DFT (r2SCAN) run on amorphous phase of InGaZnO4 (270 K/ps quench), Ga atom (bonded to 5 O; to 4 O without the defect; 3.47 Å from the defect) at interstitial H (charge +1; as a hydroxyl; nearest metals Ga at 2.4 Å, Zn at 2.5 Å, Ga at 3.2 Å, Ga at 3.3 Å and In at 3.4 Å) (remark: such values missed their lab check; a learned potential made the glass) finished: C_Q(⁷¹Ga) = -6.2 MHz, electric-field-gradient (EFG) asymmetry η = 0.65
DFT (r2SCAN) run on amorphous In-Ga-Zn oxide (In:Ga:Zn = 1:3:6), Ga atom (bonded to 5 O; to 4 O without the defect; 3.81 Å from the defect) at an O vacancy with one H 2.9 Å away (charge -1; as H on metal; the missing O was bonded to 1 Ga and 3 Zn; the metals nearest to the vacant site are Zn at 1.7 Å, Ga at 1.7 Å, Zn at 1.7 Å, Zn at 2.6 Å and Zn at 2.9 Å) (remark: such values missed their lab check; a learned potential made the glass; metals trap two of the electrons, and in HSE06 such forms are almost never as stable as charge +1) finished: C_Q(⁷¹Ga) = 15.6 MHz, electric-field-gradient (EFG) asymmetry η = 0.41
DFT (r2SCAN) run on In-Ga-Zn oxide (amorphous, 1:3:2 metal atomic ratio), Ga atom (bonded to 5 O; 3.73 Å from the defect) at an O vacancy with one H 2.5 Å away (charge -1; as H on metal; the missing O was bonded to 2 In, 1 Ga and 1 Zn; the metals nearest to the vacant site are In at 1.8 Å, In at 1.9 Å, Ga at 2.3 Å, Zn at 2.5 Å and Zn at 3.7 Å) (remark: such values missed their lab check; a learned potential made the glass; metals trap two of the electrons, and in HSE06 such forms are almost never as stable as charge +1) finished: C_Q(⁷¹Ga) = 19.3 MHz, electric-field-gradient (EFG) asymmetry η = 0.28
LAK on r²SCAN geometries run on amorphous In-Ga oxide (In:Ga = 1:2), Ga atom (with a share of the trapped electrons; neighbours O at 1.84 and 2.07 Å; nearest metal In at 2.75 Å; 0.8 Å from the defect) at an O vacancy with one H 2.7 Å away (charge -1; as H on metal; the missing O was bonded to 1 In and 2 Ga; the metals nearest to the vacant site are Ga at 0.8 Å, In at 2.3 Å, Ga at 2.8 Å, Ga at 3.2 Å and Ga at 3.5 Å) (remark: such values missed their lab check; a learned potential made the glass; metals trap two of the electrons, and in HSE06 such forms are almost never as stable as charge +1; the sign means little, as η is near 1) finished: C_Q(⁷¹Ga) = -44.9 MHz, electric-field-gradient (EFG) asymmetry η = 0.94
DFT (r2SCAN) run on amorphous gallium zinc oxide with an atomic Ga:Zn ratio of 2:1, Ga atom (bonded to 4 O; 2.92 Å from the defect) at interstitial H (charge -1; as a hydroxyl; nearest metals Zn at 2.2 Å, Zn at 2.5 Å, Ga at 2.5 Å, Ga at 2.7 Å and Ga at 2.7 Å) (remark: such values missed their lab check; a learned potential made the glass; the structure isn't a minimum in HSE06; metals trap two of the electrons; includes a lasting rearrangement of the glass) finished: C_Q(⁷¹Ga) = 4.7 MHz, electric-field-gradient (EFG) asymmetry η = 0.66
HSE06 on r²SCAN geometries run on amorphous In-Ga oxide (In:Ga = 1:5), Ga atom (bonded to 5 O; 3.82 Å from the defect) at an O vacancy holding two H (charge +2; as one H on metal and a hydroxyl; the missing O was bonded to 3 Ga; nearest metals Ga at 1.8 Å, Ga at 2.1 Å, Ga at 2.1 Å, Ga at 3.1 Å and Ga at 3.6 Å) (remark: such values missed their lab check; a learned potential made the glass; the sign means little, as η is near 1) finished: C_Q(⁷¹Ga) = 12.8 MHz
DFT (r2SCAN) run on amorphous gallium zinc oxide with an atomic Ga:Zn ratio of 5:1, Ga atom (neighbours O at 1.86, 1.87 and 1.93 Å; H at 1.53 Å; nearest metal Ga at 2.81 Å; 1.53 Å from the defect) at interstitial H (charge -1; as H on metal; nearest metals Ga at 1.5 Å, Zn at 2.2 Å, Ga at 2.7 Å, Ga at 3.0 Å and Ga at 3.3 Å) (remark: such values missed their lab check; a learned potential made the glass; usually not the lowest form at this charge; includes a lasting rearrangement of the glass) finished: C_Q(⁷¹Ga) = -32.2 MHz, electric-field-gradient (EFG) asymmetry η = 0.71
r²SCAN with semicore states run on In-Ga-Zn oxide (amorphous, 2:3:1 metal atomic ratio), Ga atom (bonded to 4 O at 1.84 to 1.92 Å) (the higher in coupling of 2 such), defect-free, quenched sample 6 (remark: such values missed their lab check; a learned potential made the glass) finished: C_Q(⁷¹Ga) = 24.1 MHz
DFT (r2SCAN) run on amorphous gallium zinc oxide with an atomic Ga:Zn ratio of 1:1, Ga atom (bonded to 4 O; 3.76 Å from the defect) at interstitial H (charge -1; as a hydroxyl; nearest metals Zn at 2.5 Å, Ga at 2.6 Å, Ga at 2.6 Å, Zn at 2.7 Å and Zn at 2.9 Å) (remark: such values missed their lab check; a learned potential made the glass; metals trap two of the electrons) finished: C_Q(⁷¹Ga) = -16.0 MHz, electric-field-gradient (EFG) asymmetry η = 0.84
DFT (r2SCAN) run on In-Ga-Zn oxide (amorphous, 1:1:2 metal atomic ratio), Ga atom (bonded to 4 O; 3.35 Å from the defect) at an O vacancy (charge +2; the missing O was bonded to 2 In and 2 Zn; nearest metals Zn at 1.8 Å, In at 2.3 Å, In at 2.3 Å, Zn at 2.8 Å and Ga at 3.3 Å) (remark: such values missed their lab check; a learned potential made the glass; the sign means little, as η is near 1) finished: C_Q(⁷¹Ga) = 19.0 MHz, electric-field-gradient (EFG) asymmetry η = 0.91
LAK on r²SCAN geometries run on amorphous In-Ga-Zn oxide (In:Ga:Zn = 1:4:1), Ga atom (bonded to 5 O; 2.30 Å from the defect) at an O vacancy holding two H (charge +2; as one H on metal and a hydroxyl; the missing O was bonded to 2 Ga and 1 Zn; nearest metals Ga at 1.8 Å, Ga at 1.9 Å, Zn at 2.6 Å, Ga at 2.9 Å and Ga at 3.7 Å) (remark: such values missed their lab check; a learned potential made the glass) finished: C_Q(⁷¹Ga) = 10.3 MHz
r²SCAN with semicore states run on amorphous indium gallium oxide with an atomic In:Ga ratio of 2:1, Ga atom (bonded to 4 O at 1.79 to 1.92 Å), defect-free, quenched sample 5 (remark: such values missed their lab check; a learned potential made the glass) finished: C_Q(⁷¹Ga) = -16.4 MHz
r²SCAN with semicore states run on amorphous indium gallium oxide with an atomic In:Ga ratio of 3:1, Ga atom (bonded to 4 O at 1.81 to 1.91 Å), defect-free, quenched sample 6 (remark: such values missed their lab check; a learned potential made the glass) finished: C_Q(⁷¹Ga) = -26.9 MHz
DFT (r2SCAN) run on amorphous indium gallium oxide with an atomic In:Ga ratio of 1:1, Ga atom (bonded to 4 O; 2.34 Å from the defect) at an O vacancy (charge +2; the missing O was bonded to 3 Ga; nearest metals Ga at 2.0 Å, Ga at 2.2 Å, Ga at 2.3 Å, Ga at 3.2 Å and In at 3.5 Å) (remark: such values missed their lab check; a learned potential made the glass) finished: C_Q(⁷¹Ga) = 28.4 MHz, electric-field-gradient (EFG) asymmetry η = 0.45
LAK on r²SCAN geometries run on Ga2O3 in the amorphous phase, Ga atom (with a share of the trapped electrons; neighbours O at 1.90, 1.96 and 1.97 Å; nearest metal Ga at 2.73 Å; 1.25 Å from the defect) at an O vacancy (charge 0; the missing O was bonded to 4 Ga; nearest metals Ga at 1.2 Å, Ga at 1.7 Å, Ga at 2.2 Å, Ga at 2.5 Å and Ga at 3.5 Å) (remark: such values missed their lab check; a learned potential made the glass) finished: C_Q(⁷¹Ga) = -18.1 MHz, electric-field-gradient (EFG) asymmetry η = 0.68
DFT (r2SCAN) run on In-Ga-Zn oxide (amorphous, 1:2:1 metal atomic ratio), Ga atom (bonded to 5 O; 3.66 Å from the defect) at an O vacancy (charge 0; the missing O was bonded to 2 In, 1 Ga and 1 Zn; nearest metals Zn at 1.7 Å, In at 2.1 Å, In at 2.1 Å, Ga at 2.5 Å and In at 3.3 Å) (remark: such values missed their lab check; a learned potential made the glass; the sign means little, as η is near 1) finished: C_Q(⁷¹Ga) = 13.1 MHz, electric-field-gradient (EFG) asymmetry η = 0.91